Computed values

When Sn4Tl4Ca4Li3Na in No. 215 is calculated with r2SCAN+D3(BJ)-ATM, the enthalpy of mixing ΔH_mix from the F-43m end members NaCaTlSn and LiCaTlSn is 1.272 meV per atom.